{"compound": "NbW3Mo6", "space_group": "P21/m", "system": "(010) surface, 6.7 Å film", "method": "HSE06 hybrid DFT", "calculated band gap [eV]": 0.00}
{"compound": "Ga3AlN2As2", "space_group": "Cm", "system": "(010) surface, 7.1 Å film", "method": "DFT (PBEsol)", "ionization potential [eV]": 4.95}
{"compound": "orthorhombic Al4YMg", "space_group": "Immm", "system": "(100) surface plane, 4.5 Å thick film", "method": "HSE06 hybrid DFT", "density of electronic states g(E) within roughly 0.2 eV on either side of the Fermi level [states/eV per atom]": 0.526}
{"compound": "4Hb-TaSe2", "space_group": "P63/mmc", "system": "Te_Se center (site 1 of 2), site fraction 1/24", "method": "HSE06+D3(BJ)", "density of electronic states g(E) within roughly 0.4 eV on either side of the Fermi level [states/eV per atom]": 0.424}
{"compound": "rhombohedral HfSn2SiO6", "space_group": "R3", "system": "2D form, 2-layer", "method": "r²SCAN+rVV10", "mean distance to the closest neighbouring atom [Å]": 1.897, "thickness between the outermost atoms [Å]": 11.19, "mean interlayer d-spacing [Å]": 6.858}
{"compound": "tetragonal Au3V", "space_group": "I4/mmm", "system": "Ni_Au center (site 1 of 2), site fraction 1/24", "method": "DFT (PBEsol)", "ΔE_sub [eV]": 0.22}
{"compound": "AgCrTiS4", "space_group": "P2", "system": "neutral Cr-on-Ti antisite (site 1 of 2), 28-atom cell, from the pure elements", "method": "GAM", "remark": "doubtful: it includes the strain energy of another functional's geometry", "energy of formation [eV]": 1.69}
{"compound": "cubic InNi3", "space_group": "Pm-3m", "system": "Ca_Ni center, site fraction 1/24", "method": "r2SCAN meta-GGA", "lattice constant a [Å]": 3.746, "average distance from the dopant site to its 12 nearest neighbors [Å]": 2.786, "volumetric strain based on volume per atom [%]": 3.876}
{"compound": "rhombohedral Al3Ga2", "space_group": "R-3m", "system": "(10-11) surface plane, 10.0 Å thick film", "method": "PBEsol+D3(BJ)", "density of electronic states g(E) within roughly 0.2 eV on either side of the Fermi level [states/eV per atom]": 0.415}
{"compound": "monoclinic BiCuO3", "space_group": "P21/c", "system": "(001) surface plane, 8.4 Å thick film", "method": "HSE06 hybrid DFT", "ionization potential [eV]": 6.39}
{"compound": "trigonal Zn3Cd3Se5Te", "space_group": "P3m1", "system": "I_Se center (site 2 of 5), site fraction 1/15", "method": "HSE06 hybrid DFT", "remark": "doubtful: it includes the strain energy of another functional's geometry", "ΔE_sub [eV]": 1.65}
{"compound": "MgRhSi2", "space_group": "Cmcm", "method": "PBEsol+DMFT", "calculated band gap [eV]": 0.00}
{"compound": "monoclinic LuO2", "space_group": "C2/m", "system": "(010) surface plane, 7.1 Å thick film", "method": "HSE06 hybrid DFT", "calculated band gap [eV]": 3.84}
{"compound": "HfTi3Al2C2", "space_group": "P3m1", "system": "Nb substituting for Ti (site 3 of 3), 1 in 12", "method": "r2SCAN meta-GGA", "lattice constant a [Å]": 3.119, "lattice parameter c [Å]": 13.87, "average distance from the dopant site to its 3 nearest neighbors [Å]": 2.159, "volumetric strain based on volume per atom [%]": 0.251}
{"compound": "tetragonal MgRbH2F", "space_group": "P4/mmm", "system": "neutral Mg_i center, supercell size: 40 atoms, reference: pure elements", "method": "HSE06 hybrid DFT", "remark": "doubtful: it includes the strain energy of another functional's geometry", "energy of formation [eV]": 5.27}
{"compound": "monoclinic HgTl2Br4", "space_group": "C2/m", "method": "PET-MAD-S 1.6 (machine-learned potential)", "bulk modulus B [GPa]": 11}
{"compound": "NiLaSi2", "system": "(11-20) surface slab, thickness ≈ 8 Å, indices referred to the ordered cell", "method": "DFT (PBEsol)", "work function Φ [eV]": 3.68}
{"compound": "trigonal InAg6Ba2", "space_group": "P-3m1", "method": "r2SCAN meta-GGA", "heat of formation [eV atom⁻¹]": -0.21}
{"compound": "CdBa", "system": "(110) surface slab, thickness ~9 Å, Sr replacing the outermost Ba atoms", "method": "r2SCAN meta-GGA", "work function Φ [eV]": 2.87}
{"compound": "rhombohedral GaIr3La2", "space_group": "R-3m", "system": "neutral V_Ir center, 24 atoms per supercell", "method": "r2SCAN meta-GGA", "mean outward displacement of first-shell atoms from the defect site [Å]": 0.018, "maximum atomic displacement in the host lattice [Å]": 0.139}
{"compound": "C38-type AlMnGe", "method": "DFT-LDA", "net spin moment [Bohr magnetons per atom]": 0.67, "expt.": "saturation moment per atom = 0.567 μB (Cu2Sb type, spontaneous moment)"}
{"compound": "monoclinic Al2In3P5", "space_group": "C2", "system": "(100) surface plane, 9.0 Å thick film", "method": "DFT (PBEsol)", "conduction band minimum below the vacuum level [eV]": 4.42}
{"compound": "orthorhombic Ni3Co4FeB4", "space_group": "Amm2", "system": "Ru_Co center (next to 4 B, 2 Co and 9 Ni), site fraction 1/12", "method": "r²SCAN+rVV10", "remark": "doubtful: it includes the strain energy of another functional's geometry", "ΔE_sub [eV]": 0.53}
{"compound": "Hf2S", "space_group": "P-3m1", "system": "Mo substituting for Hf, 1 in 18", "method": "TM", "remark": "doubtful: it includes the strain energy of another functional's geometry", "ΔE_sub [eV]": 2.21}